First-principles data

- Ba$_3$MgSi$_2$O$_8$(2$\bar{1}$$\bar{1}$1) (P$\bar{3}$): r2SCAN (remark: may be polar) γ$_{surf}$ 1.12 J/m²